Task: estimate the r2SCAN result for Ga4Pt2Sr3 in No. 12.
Answer: permittivity at 633 nm (ε1) -13 and permittivity at 633 nm (ε2) 13

Q: What does r2SCAN give for Sr4CuIn3 in Pmm2?
A: The permittivity at 633 nm (ε1) is -4.0 and the permittivity at 633 nm (ε2) is 10.

Q: What does r2SCAN give for Mo4TaTi in No. 65?
A: The permittivity at 633 nm (ε1) is 0.19 and the permittivity at 633 nm (ε2) is 27.

Q: What does r2SCAN give for ScCu2Al2 in I4/mmm?
A: The permittivity at 633 nm (ε1) is -4.0 and the permittivity at 633 nm (ε2) is 18.

Task: estimate the r2SCAN result for Fe3Ti2Zn in No. 194.
Answer: permittivity at 633 nm (ε1) -0.91 and permittivity at 633 nm (ε2) 26

Task: estimate the r2SCAN result for B2Ni2Ta in No. 36.
Answer: permittivity at 633 nm (ε1) -1.1 and permittivity at 633 nm (ε2) 22

Q: What does r²SCAN+rVV10 give for Cu2LaO4S2Sb2 in No. 139?
A: The permittivity at 633 nm (ε1) is 7.6 and the permittivity at 633 nm (ε2) is 3.2.

Task: estimate the r2SCAN result for Al2AuBaMg in No. 44.
Answer: permittivity at 633 nm (ε1) -3.8 and permittivity at 633 nm (ε2) 23

Task: estimate the r2SCAN result for Ru2Sc2Zr in No. 65.
Answer: permittivity at 633 nm (ε1) -0.17 and permittivity at 633 nm (ε2) 24

Task: estimate the r2SCAN result for B4CoW3 in No. 25.
Answer: permittivity at 633 nm (ε1) 0.57 and permittivity at 633 nm (ε2) 23

Q: What does r2SCAN give for AlCuSr2Zn6 in No. 166?
A: The permittivity at 633 nm (ε1) is -8.9 and the permittivity at 633 nm (ε2) is 24.

Q: What does r2SCAN give for Sn4Sr3 in No. 63?
A: The permittivity at 633 nm (ε1) is 5.0 and the permittivity at 633 nm (ε2) is 22.

Q: What does r2SCAN give for YRu2 in P63/mmc?
A: The permittivity at 633 nm (ε1) is -7.6 and the permittivity at 633 nm (ε2) is 35.

Q: What does r2SCAN give for Li5Rh6U in No. 65?
A: The permittivity at 633 nm (ε1) is -3.2 and the permittivity at 633 nm (ε2) is 25.

Task: estimate the r2SCAN result for Ca2CoLa2 in No. 123.
Answer: permittivity at 633 nm (ε1) -2.1 and permittivity at 633 nm (ε2) 17

Task: estimate the r2SCAN result for Pd2RhSn in No. 119.
Answer: permittivity at 633 nm (ε1) -3.0 and permittivity at 633 nm (ε2) 20

Task: estimate the r2SCAN result for MgAg3Zn2 in Cmmm.
Answer: permittivity at 633 nm (ε1) -10 and permittivity at 633 nm (ε2) 7.5

Q: What does r2SCAN give for C2CuGaTi4 in No. 187?
A: The permittivity at 633 nm (ε1) is 5.3 and the permittivity at 633 nm (ε2) is 14.

Task: estimate the r2SCAN result for C3NbZr2 in No. 62.
Answer: permittivity at 633 nm (ε1) 9.0 and permittivity at 633 nm (ε2) 8.6

Task: estimate the r2SCAN result for GaLa3Sn6 in No. 65.
Answer: permittivity at 633 nm (ε1) -4.6 and permittivity at 633 nm (ε2) 19

Q: What does r2SCAN give for IrNbRhZn in No. 119?
A: The permittivity at 633 nm (ε1) is 13 and the permittivity at 633 nm (ε2) is 28.

Task: estimate the r2SCAN result for InNi7Sb2 in No. 139.
Answer: permittivity at 633 nm (ε1) -11 and permittivity at 633 nm (ε2) 16

Task: estimate the r2SCAN result for In6IrSr2 in No. 164.
Answer: permittivity at 633 nm (ε1) -11 and permittivity at 633 nm (ε2) 18

Q: What does r2SCAN give for BaGe2In4 in No. 136?
A: The permittivity at 633 nm (ε1) is -22 and the permittivity at 633 nm (ε2) is 27.